{"formula": "K2TlPO4", "sg": "Imm2, No. 44", "case": "(100) face, slab thickness = 8.5 Å", "xc": "HISS", "ionization potential (IP) [eV]": 6.58}